{"formula": "rhombohedral Cu6Ag", "sg": "R-3", "xc": "PET-MAD-S 1.6 (machine-learned potential)", "G_VRH [GPa]": 42.38, "E_Hill [GPa]": 114.3, "elastic stiffness coefficient c11 [GPa]": 201.4, "elastic stiffness coefficient c12 [GPa]": 98.34, "elastic stiffness coefficient c13 [GPa]": 80.00, "elastic stiffness coefficient c33 [GPa]": 217.4}
{"formula": "Ca2Cu8Sb3As", "sg": "Amm2", "xc": "PET-OMat-S (machine-learned potential)", "G_VRH [GPa]": 21.19, "E_Hill [GPa]": 58.21, "Γ-point frequency of the computational cell's topmost phonon branch [1/cm]": 210.9, "energy of mixing ΔE_mix (reference states: CaCu4Sb2 and CaCu4As2, both in space group P42/mnm) [meV/atom]": 3.232, "Voigt-Reuss-Hill Poisson ratio ν_VRH": 0.373, "polycrystalline longitudinal sound velocity [km/s]": 3.914}
{"formula": "cubic Zn4Ni4Co4ZrHf3", "sg": "P-43m", "xc": "PET-OMat-S (machine-learned potential)", "G_VRH [GPa]": 39.13, "E_Hill [GPa]": 108.0, "Γ-point frequency of the computational cell's topmost phonon branch [1/cm]": 227.8, "energy of mixing ΔE_mix (reference states: ZrCoNiZn and HfCoNiZn, both in space group F-43m) [meV/atom]": 0.305, "Voigt-Reuss-Hill Poisson ratio ν_VRH": 0.380}
{"formula": "K4ZnAsP", "sg": "R3m", "xc": "MACE-MPA-0 (machine-learned potential)", "G_VRH [GPa]": 7.74, "E_Hill [GPa]": 19.76, "Γ-point frequency of the computational cell's topmost phonon branch [1/cm]": 380.9, "Voigt-Reuss-Hill Poisson ratio ν_VRH": 0.277, "polycrystalline longitudinal sound velocity [km/s]": 3.394, "speed of sound (shear waves, polycrystal) [km/s]": 1.886}
{"formula": "tetragonal In5Pt", "sg": "I4/mcm", "xc": "PET-MAD-S 1.6 (machine-learned potential)", "G_VRH [GPa]": 20.53, "E_Hill [GPa]": 55.66, "elastic stiffness coefficient c11 [GPa]": 94.79, "elastic stiffness coefficient c12 [GPa]": 30.05, "elastic stiffness coefficient c13 [GPa]": 57.95, "elastic stiffness coefficient c33 [GPa]": 118.1}
{"formula": "rhombohedral InScSe2", "sg": "R-3m", "xc": "PBEsol", "G_VRH [GPa]": 28.60, "E_Hill [GPa]": 71.59, "elastic stiffness coefficient c11 [GPa]": 86.03, "elastic stiffness coefficient c12 [GPa]": 23.76, "elastic stiffness coefficient c13 [GPa]": 30.72, "elastic stiffness coefficient c33 [GPa]": 90.63}
{"formula": "Cu4CoSn2S7", "sg": "C2", "xc": "r2SCAN", "remark": "not the ground state", "G_VRH [GPa]": 31.43, "E_Hill [GPa]": 83.01, "highest spin moment of any atom [μ_B]": 2.291, "Voigt-Reuss-Hill Poisson ratio ν_VRH": 0.320, "polycrystalline longitudinal sound velocity [km/s]": 5.039, "speed of sound (shear waves, polycrystal) [km/s]": 2.590}
{"formula": "Mg4IrCu2", "sg": "R-3m", "xc": "MACE-MPA-0 (machine-learned potential)", "G_VRH [GPa]": 27.30, "E_Hill [GPa]": 71.26, "elastic stiffness coefficient c11 [GPa]": 106.9, "elastic stiffness coefficient c12 [GPa]": 65.22, "elastic stiffness coefficient c13 [GPa]": 26.84, "elastic stiffness coefficient c33 [GPa]": 103.2}